When SrPd2Pt2Ag in Imm2 is calculated with WC (remark: doubtful: it includes the strain energy of another functional's geometry), the mixing enthalpy with respect to F-43m SrPd4Ag and F-43m SrPt4Ag is -2.876 meV per atom.